Q: What does PW91 give for S<sub>8</sub>Sn<sub>3</sub>Ti (space group R-3m)?
A: The hole eff. mass (directional harmonic avg.) is 0.994 m₀.

Task: estimate the GLLB-SC result for W3MoS8 (space group Pmm2).
Answer: hole eff. mass (directional harmonic avg.) 0.741 m₀

Q: What does PBE+D3(BJ) give for WMoS3Se (space group P3m1) (-2% biaxial strain in the (0001) plane)?
A: The hole eff. mass (directional harmonic avg.) is 0.874 m₀, the strain energy is 13.37 meV per atom and the average in-plane normal stress (+ tensile, − compressive) is -5.971 GPa.

Task: estimate the GGA-PBE result for M'-type O<sub>4</sub>TaY (+2% biaxial strain in the (010) plane, other dimensions held) (remark: doubtful).
Answer: hole eff. mass (directional harmonic avg.) 2.252 m₀

Q: What does PBEsol+D3 give for Mg3H4O5 (space group P-3m1) (+2% uniaxial strain along [1-100])?
A: The hole eff. mass (directional harmonic avg.) is 1.242 m₀.

Q: What does PBE+D4 give for BiCl<sub>4</sub>Li (space group C2/m) (remark: doubtful)?
A: The hole eff. mass (directional harmonic avg.) is 1.585 m₀.

Task: estimate the GLLB-SC result for a two-dimensional structure of Sb<sub>2</sub>Se<sub>2</sub>Te (+1.6% biaxial strain in its plane).
Answer: hole eff. mass (directional harmonic avg.) 0.517 m₀

Q: What does GGA-PBE give for Cd<sub>2</sub>S<sub>4</sub>SeZn<sub>3</sub> (space group R3m) (-3.6% biaxial strain in the (0001) plane)?
A: The hole eff. mass (directional harmonic avg.) is 0.308 m₀, the strain energy is 21.15 meV per atom and the average in-plane normal stress (+ tensile, − compressive) is -4.187 GPa.

Q: What does r²SCAN give for CaF<sub>2</sub> (space group Pnma)?
A: The hole eff. mass (directional harmonic avg.) is 2.263 m₀.

Q: What does GGA-PBEsol give for AlGa<sub>2</sub>In<sub>2</sub>P<sub>5</sub> (space group R3m)?
A: The hole eff. mass (directional harmonic avg.) is 0.214 m₀.

Task: estimate the r²SCAN result for ordered InP<sub>0.375</sub>As<sub>0.625</sub> (space group Pm).
Answer: hole eff. mass (directional harmonic avg.) 0.076 m₀

Task: estimate the GGA-PBE result for Mg<sub>2</sub>S<sub>2</sub>SeTeZn<sub>2</sub> (space group P1).
Answer: hole eff. mass (directional harmonic avg.) 0.438 m₀

Q: What does GGA-PBE give for Al<sub>2</sub>BaHfO<sub>6</sub> (space group R32)?
A: The hole eff. mass (directional harmonic avg.) is 1.072 m₀.

Q: What does GFN1-xTB (tight binding) give for GeSi5N8 (space group Pm) (+1.2% biaxial strain in the (010) plane)?
A: The hole eff. mass (directional harmonic avg.) is 1.898 m₀, the strain energy is 3.935 meV per atom and the average in-plane normal stress (+ tensile, − compressive) is 4.483 GPa.

Task: estimate the LAK result for scotlandite (O<sub>3</sub>PbS) (+0.75% biaxial strain in the (010) plane).
Answer: hole eff. mass (directional harmonic avg.) 2.461 m₀

Task: estimate the mBJ result for CsF<sub>4</sub>LiZn (space group P4/mmm) (at 6 GPa).
Answer: hole eff. mass (directional harmonic avg.) 1.786 m₀

Task: estimate the GGA-PBEsol result for BiFeO<sub>6</sub>PbTi (space group Imm2) (+3% biaxial strain in the (001) plane, other dimensions held) (remark: doubtful).
Answer: hole eff. mass (directional harmonic avg.) 3.106 m₀

Q: What does GGA-PBE give for CsI<sub>2</sub>Tl (space group P4/mmm) (remark: doubtful)?
A: The hole eff. mass (directional harmonic avg.) is 1.032 m₀.

Q: What does r²SCAN give for cubic perovskite CaO<sub>3</sub>Zr (on the lattice of SrZrO3) (remark: doubtful)?
A: The hole eff. mass (directional harmonic avg.) is 1.315 m₀.

Q: What does GGA-PBEsol give for ordered Hf<sub>0.25</sub>Ti<sub>0.75</sub>O<sub>2</sub> (space group C2/m)?
A: The hole eff. mass (directional harmonic avg.) is 2.604 m₀.

Experiment gives O2Ti (I41/amd) a hole mass of 0.8 m_e (anatase, 298 K).
Task: estimate the DFT-LDA result for anatase O<sub>2</sub>Ti (space group I4<sub>1</sub>/amd).
Answer: hole eff. mass (directional harmonic avg.) 1.366 m₀

Task: estimate the DFT-LDA result for B1 ClLi (+2% biaxial strain in the (001) plane, other dimensions held) (remark: doubtful).
Answer: hole eff. mass (directional harmonic avg.) 1.117 m₀

Task: estimate the GLLB-SC result for ordered ZrBr<sub>2.5</sub>Cl<sub>1.5</sub> (space group P1) (+2.4% biaxial strain in the (010) plane, other dimensions held) (remark: doubtful).
Answer: hole eff. mass (directional harmonic avg.) 2.078 m₀

Q: What does GGA-PBEsol give for NNa<sub>2</sub>NbO<sub>6</sub> (space group R32) (remark: doubtful)?
A: The hole eff. mass (directional harmonic avg.) is 1.770 m₀.

Q: What does GGA-PBE give for AlNbO4 (space group Cmmm)?
A: The hole eff. mass (directional harmonic avg.) is 1.713 m₀.

Q: What does GGA-PBEsol give for Ge<sub>2</sub>O<sub>6</sub>Sn (space group C2) (-1% biaxial strain in the (010) plane) (remark: doubtful)?
A: The hole eff. mass (directional harmonic avg.) is 4.488 m₀.

Task: estimate the r²SCAN result for La3AgGeS7 (space group P63) (-1% biaxial strain in the (0001) plane).
Answer: hole eff. mass (directional harmonic avg.) 1.059 m₀, strain energy 1.612 meV per atom and average in-plane normal stress (+ tensile, − compressive) -1.035 GPa

Task: estimate the GGA-PBE result for CdSnTe<sub>4</sub>Tl<sub>2</sub> (space group I-42m).
Answer: hole eff. mass (directional harmonic avg.) 0.444 m₀

Q: What does GGA-PBE give for GeMg<sub>2</sub>O<sub>4</sub>Zn (space group Amm2)?
A: The hole eff. mass (directional harmonic avg.) is 2.188 m₀.

Task: estimate the GGA-PBEsol result for Cd<sub>4</sub>SSe<sub>2</sub>Te (space group Pm) (remark: doubtful: the gap is so narrow that the bands may be inverted).
Answer: hole eff. mass (directional harmonic avg.) 0.125 m₀

Q: What does DFT-LDA give for PbHg4S5 (space group Imm2)?
A: The hole eff. mass (directional harmonic avg.) is 2.256 m₀.

Task: estimate the r²SCAN result for Ga<sub>2</sub>InP<sub>3</sub> (space group Cm) (+0.75% uniaxial strain along [100]).
Answer: hole eff. mass (directional harmonic avg.) 0.282 m₀